Calculated properties

r2SCAN meta-GGA predicts that Sn(SeO3)2 (Pa-3) has a Sn 5s orbital occupancy per atom of 0.6, a centre of gravity of the occupied Sn 5s states with respect to the top of the valence band of -7.21 eV, a Sn 5p orbital occupancy per atom of 1.0, a centre of gravity of the occupied Sn 5p states with respect to the top of the valence band of -4.66 eV, a Se 4p orbital occupancy per atom of 2.1 and a centre of gravity of the occupied Se 4p states with respect to the top of the valence band of -4.44 eV.

r2SCAN meta-GGA gives Pt4CuSn (C2/m) a Sn 5p orbital occupancy per atom of 2.7 and a Sn 5p-band center vs. EF (occupied states) of -4.99 eV.